[r²SCAN+rVV10] free-standing HfO2 slab (parent phase: polar orthorhombic Pca21, orientation: (011), cation layers: 8), polar along c, F⁻ addition (positive face) paired with O-to-F exchange (negative face), 1 of each per cell, in-plane area 37 Å² (remark: not checked against measurements): polar displacement ratio u_mid/u_bulk (mid-film component along u_bulk) = 106 %, absolute in-plane polar displacement of the cations with respect to the anions at mid-film = 0.213 Å, out-of-plane cation displacement relative to the anions at the slab centre (towards the positive face) = 0.218 Å
[r²SCAN+rVV10] polar orthorhombic (Pca21) HfO2 with Ca on 3.12% of the cation sites and compensating vacancies on 1.56% of the O sites, (001) film at +2% biaxial strain, one quasi-random Hf31CaO63 cell: crystal volume per cation-sublattice site = 34.23 Å3, average polar anion displacement relative to the fluorite structure = 0.255 Å, mean of the two in-plane normal stresses (positive in tension) = 8.4 GPa
[r²SCAN ΔSCF on r²SCAN+rVV10 geometries] Ru(0001)-(1×1)-H with H in all fcc hollows, surface Ru atom (bonded to 2 H and 9 Ru, and to C of the adsorbate; 0.1 Å above the adsorbate-free surface's top heavy atom) beside reacted 3-hexyne (turned into C6H11 (with H from the slab, on H and Ru)), adsorbed at a surface density of 0.99 × 10¹⁴ per cm² (remark: its lab check passed, but had no case like this; other products may be lower): EB(Ru 3d5/2) (EF = 0, calibrated to one experimental line) = 279.84 eV, Ru 3d5/2 core-level shift with respect to the substrate line = -0.16 eV, initial-state component of the Ru 3d5/2 binding energy shift with respect to the substrate line = -0.18 eV, screening component of the substrate-referenced ruthenium 3d5/2 binding-energy shift = 0.02 eV
[ωB97M-V//ωB97X-D3(BJ)] the gas-phase dissociative ionization e⁻ + SiF3(NHtBu) → SiF3⁺ + NHtBu + 2 e⁻ (remark: not checked against measurements): thermodynamic threshold (T = 0 K) = 13.95 eV